When CdZnSSe in P3m1, No. 156 is calculated with DFT-r2SCAN, the volume is 24 Å³ per atom.